Task: estimate the DFT-LDA result for an As(Si) center in ordered Ge0.875Si0.125 [R3, #146] (1-in-4 replacement).
Answer: a-axis lattice constant 9.692 Å, lattice parameter c 5.957 Å, average bond length at the dopant site (4 nearest neighbors) 2.503 Å and change in average atomic volume 0.888 %

Task: estimate the GGA-PBEsol result for the (110) surface of chalcopyrite InGaP2 [I-42d] (4.0 Å film).
Answer: γ_surf 0.63 J/m2

Q: What does HSE give for the (010) surface plane of chalcostibite copper antimony disulphide (t_film = 9.6 Å)?
A: The theoretical direct gap E_g,dir is 1.857 eV.
Experimentally, bulk CuSbS2 (Pnma) has a smallest direct gap of 1.6 eV (300 K, optical absorption).

Q: What does GGA-PBEsol give for the (110) surface plane of elemental tantalum (Ta) [Im-3m, #229] (t_film = 9.3 Å)?
A: The γ_surf is 2.59 J/m2.
When Ta (bcc, Im-3m) is measured, the mean surface energy is 2.8 J/m².

Q: What does GGA-PBEsol give for the (010) surface plane of ordered W0.5Mo0.5Si2 [Cmmm, #65] (t_film = 11.8 Å)?
A: The D(E) averaged from about 0.2 eV below to about 0.2 eV above E_F is 0.414 states/eV per atom.

Q: What does SevenNet-0 (machine-learned potential) give for the (010) surface of FeNiB2 [Pmn21] (15.3 Å film)?
A: The γ_surf is 1.57 J/m2.

Q: What does PET-OMAD-S (machine-learned potential) give for ordered ZnS0.5Te0.5 [R3m, #160]?
A: The enthalpy of formation is -0.54 eV atom⁻¹.

Task: estimate the GGA-PBEsol result for ordered AlP0.2Sb0.4As0.4 [Cm, #8].
Answer: hole effective mass m_h* harmonically averaged over directions 0.321 m_e and mixing energy relative to Al5PAs4 and Al5PSb4 in the Imm2 structure 17.35 meV atom⁻¹